First-principles data

crystal	theory	remark	substitution energy (P taken from gaseous PH3 minus 3/2 H2, W returned to solid W) [eV]	segregation energy (from the like site 4.6 Å deep, negative if this site is favored) [eV]
one P atom in W(100) (substitutional site, top surface layer)	BEEF-vdW on rescaled rev-vdW-DF2 geometries	the same calculation in rev-vdW-DF2 missed its lab check on pure metals; metastable, as the impurity lies lower away from the site	-2.08	-3.77